Simulation summary

1. gas-phase reaction V(NtBu)(OiPr)3 → V(NtBu)(OiPr)2 + OiPr: PBE0-D3(BJ) V-O bond distance to the departing ligand in the reactant complex 1.766 angstrom, summed Wiberg-Mayer bond order to the departing ligand 0.91, relaxed force constant of the breaking bond 376 N/m, q<sub>Bader</sub>(LG), reactant (LG = leaving group) -0.53 e, unrelaxed electronic dissociation energy 395 kJ/mol
2. gas-phase reaction VCl3(OSiMe3) → VCl3 + OSiMe3: PBE0-D3(BJ) V-O bond distance to the departing ligand in the reactant complex 1.695 angstrom, summed Wiberg-Mayer bond order to the departing ligand 1.19, relaxed force constant of the breaking bond 486 N/m, q<sub>Bader</sub>(LG), reactant (LG = leaving group) -0.39 e, unrelaxed electronic dissociation energy 424 kJ/mol